optB88-vdW//rev-vdW-DF2 run on decomposition of surface-bound H2 to 2 surface-bound hydrogen atoms on Mo(321) already carrying 16.2 Si per nm², surface cell area 1.11 nm² (remark: the same calculation in rev-vdW-DF2 missed its lab check on clean surfaces' barriers) finished: forward barrier E_a,fwd, referenced to the adsorbed reactant = 0.75 eV, transition-state energy relative to the separately adsorbed products = 1.02 eV, transition-state level on the energy profile, with the gas-phase reactant as zero = 0.66 eV
r2SCAN+rVV10//rev-vdW-DF2 run on HCOOH* fragmentation step giving HCO* + OH* on an Ru(10-11) slab (remark: the same calculation in rev-vdW-DF2 missed its lab check) finished: forward barrier E_a,fwd, referenced to the adsorbed reactant = 0.30 eV, transition-state level on the energy profile, with the gas-phase reactant as zero = -1.06 eV
rev-vdW-DF2 run on the reaction RhCl* → Rh* + Cl* on Rh(211) precovered with 7.5 O per nm², 1.07 nm² cell (remark: this method missed its lab check on clean surfaces' barriers; the layer rearranges into a higher form than its reference, and a lower one may exist; the barrier may be far too high, as the path may not begin at the reactant's lowest pose; the surface itself rearranges) finished: forward barrier E_a,fwd, referenced to the adsorbed reactant = 0.77 eV
optB88-vdW//rev-vdW-DF2 run on dissociation of H from adsorbed AlH2(N(CH3)3), leaving AlH(N(CH3)3)* with H* also adsorbed, at Ir(111) (remark: the same calculation in rev-vdW-DF2 missed its lab check) finished: forward barrier E_a,fwd, referenced to the adsorbed reactant = 0.15 eV